Compound & Space group & Functional & Remark & Maximum effective mass of holes over all directions with the HSE06 hybrid functional [m_e] \\
\hline
rhombohedral YOF & R$\bar{3}$m, #166 & HSE06 & or more & 50 \\
KPd$_2$O$_3$ & R$\bar{3}$m, #166 & HSE06 & or more & 50 \\
AgZnInSe$_3$ & Cm, #8 & HSE06 & or more & 50 \\
inverse spinel Zn2SnO4 & Imma & HSE06 & or more & 50 \\